According to r2SCAN+rVV10, one He atom in Sc2O3 with an amorphous structure (most stable location in one simulation box, center-to-nearest-atom distance in undisturbed glass: 2.08 Å, shortest contact: He···O 2.51 Å) (remark: not checked against measurements; a learned potential made the glass; bonds of the glass change) has an energy of solution from the gas phase (negative if energetically favourable) of 0.26 eV and a ZPE term in the dissolution energy of 0.05 eV. At the RPBE on rescaled r2SCAN geometries level, Br bound to the Al vacancy in cubic IrAl (space group Pm-3m, no. 221) (Br with 8 Ir and 6 Al neighbors, including Al vacancy formation, chemical potentials from gaseous Br2 for Br and the pure element for Al) (remark: not checked against measurements; the real crystal is probably full of vacancies, unlike this ideal one) shows an E_sol (no ZPE) of 6.38 eV and a solution energy E_sol with r²SCAN ZPE of 6.40 eV. According to optB86b-vdW on r2SCAN geometries, interstitial Nb in TaB2 (space group P6/mmm) (remark: not checked against measurements; it pushes an atom of Ta off its site) has a solution energy of Nb relative to bulk Nb of 10.80 eV. According to RPBE on r2SCAN geometries, the point defect Ag(i) in hexagonal V2AlC (vanadium aluminum carbide) (space group P63/mmc, no. 194) (remark: not checked against measurements) has a solution energy of Ag relative to bulk Ag of 3.76 eV. According to r²SCAN, S bound to the N vacancy in tetragonal Ti2N (dititanium nitride) (space group P42/mnm, no. 136) (S coordination: 6 Ti, incl. E_f(V_N) vs. elemental N, S source: H2S, H2 released) (remark: not checked against measurements) has an E_sol (no ZPE) of 2.63 eV and an E_sol (with ZPE) of 2.58 eV. According to optB86b-vdW on r2SCAN geometries, a gold substitutional on nitrogen in Ta4N3 (space group I4/mmm) (vacancy-ordered rock-salt structure, the lowest of the inequivalent sites) (remark: not checked against measurements) has an Au impurity formation energy, referenced to bulk Au and N2 of 8.19 eV. According to DD-PBE0 on r2SCAN geometries, an extra Ag atom in amorphous Si3N4 (charge +2, Fermi level at mid-gap, mean over cells' lowest sites) (remark: not checked against measurements; a learned potential made the glass; charge or spin leaves the guest in some cells; the guest binds to a flaw of the glass in some cells) has a dissolution energy with respect to a free Ag atom of 1.10 eV. At the r²SCAN level, F trapped at a vacancy of N in Ti2AlN (space group P63/mmc) (F next to 6 Ti, including the vacancy's formation, F taken from F2 gas, removed N referred to the pure element) (remark: not checked against measurements) shows an E_sol (no ZPE) of 1.19 eV and an E_sol (with ZPE) of 1.22 eV. According to RPBE on rescaled r2SCAN geometries, the point defect He(i) in cubic Al (aluminum) (space group Fm-3m, no. 225) (minimum-energy configuration, He dissolved from the elemental gas) (remark: not checked against measurements) has an E_sol (no ZPE) of 3.62 eV and a solution energy E_sol with r²SCAN ZPE of 3.71 eV. At the r²SCAN level, amorphous GeSe with one added Rh atom (charge -1, Fermi level at the gap centre, ⟨lowest-energy site⟩ averaged over the simulation cells) (remark: not checked against measurements; a learned potential made the glass; charge or spin leaves the guest in some cells) shows a solution energy referenced to bulk Rh of -0.84 eV and a dissolution energy with respect to a free Rh atom of -6.25 eV. At the PBE0-D3(BJ) on r2SCAN+rVV10 geometries level, one He atom in MgSiO3 with an amorphous structure (most stable location in one simulation box, center-to-nearest-atom distance in undisturbed glass: 2.64 Å, shortest contact: He···O 2.67 Å) (remark: not checked against measurements; a learned potential made the glass) shows an energy of solution from the gas phase (negative if energetically favourable) of 0.02 eV. According to PBEsol on r2SCAN geometries, Zr on Ti's site in Ti2CN (space group I41/amd) (an ordered alloy) (remark: not checked against measurements) has a Zr impurity formation energy, referenced to bulk Zr and bulk Ti of 0.61 eV.